Q: What does PBEsol give for an ordered alloy with tin at a site fraction x = 1/16 on the silicon sublattice of Si (silicon) in Fd3̄m (neutral Si15Sn cell of symmetry F-43m, in tension along [111], other stresses relaxed)?
A: The tensile Cauchy stress σ at a strain of 15% is 17.7 GPa, the tensile Cauchy stress σ at a strain of 17.5% is 18.2 GPa, the tensile Cauchy stress σ at a strain of 20% is 17.8 GPa and the tensile Cauchy stress σ at a strain of 22.5% is 16.4 GPa.

Q: What does PBEsol give for NiAl in Pm-3m (in uniaxial strain normal to (100), lateral lattice held)?
A: The tensile Cauchy stress σ at a strain of 1.2% is 2.61 GPa, the tensile Cauchy stress σ at a strain of 3% is 6.05 GPa, the tensile Cauchy stress σ at a strain of 6% is 10.8 GPa, the tensile Cauchy stress σ at a strain of 9% is 14.7 GPa, the tensile Cauchy stress σ at a strain of 12% is 17.9 GPa and the tensile Cauchy stress σ at a strain of 15% is 20.6 GPa.

Task: estimate the RPBE result for an ordered alloy with Y on 1 of 8 Ga sites in GaAs in F-43m (neutral Ga7YAs8 cell of symmetry F-43m, in tension along [111], other stresses relaxed).
Answer: tensile Cauchy stress σ at a strain of 12.5% 6.09 GPa and tensile Cauchy stress σ at a strain of 15% 4.62 GPa

Q: What does PBEsol give for TaN (tantalum nitride) in P6̄m2 (WC-type structure, in uniaxial strain normal to (10-10), lateral lattice held)?
A: The tensile Cauchy stress σ at a strain of 18% is 65.2 GPa, the tensile Cauchy stress σ at a strain of 21% is 64.7 GPa and the tensile Cauchy stress σ at a strain of 24% is 56.2 GPa.

Task: estimate the PBEsol result for Ta in Im-3m (in tension along [211], other stresses relaxed).
Answer: tensile Cauchy stress σ at a strain of 15% 15.6 GPa, tensile Cauchy stress σ at a strain of 17.5% 16.3 GPa and tensile Cauchy stress σ at a strain of 18.8% 16.3 GPa

Q: What does r²SCAN give for Al (aluminum) in Fm3̄m (under a constant hydrostatic pressure of 4 GPa, in tension along [111], other stresses relaxed, stress and strain counted from the hydrostatic state)?
A: The tensile Cauchy stress σ at a strain of 15% is 14.0 GPa.

Task: estimate the r²SCAN result for Ru in Fm-3m (in tension along [100], other stresses relaxed) (remark: past the first instability in r2SCAN).
Answer: tensile Cauchy stress σ at a strain of 22.5% 49.3 GPa, tensile Cauchy stress σ at a strain of 25% 49.1 GPa, tensile Cauchy stress σ at a strain of 27.5% 48.6 GPa and tensile Cauchy stress σ at a strain of 30% 47.9 GPa

Q: What does r²SCAN give for MoSi₂ (molybdenum disilicide) in I4/mmm (C11b structure, under a constant hydrostatic pressure of 8 GPa, in tension along [100], other stresses relaxed, stress and strain counted from the hydrostatic state)?
A: The tensile Cauchy stress σ at a strain of 1% is 4.07 GPa, the tensile Cauchy stress σ at a strain of 2.5% is 9.84 GPa, the tensile Cauchy stress σ at a strain of 5% is 18.7 GPa, the tensile Cauchy stress σ at a strain of 7.5% is 26.5 GPa, the tensile Cauchy stress σ at a strain of 10% is 33.2 GPa and the tensile Cauchy stress σ at a strain of 12.5% is 38.8 GPa.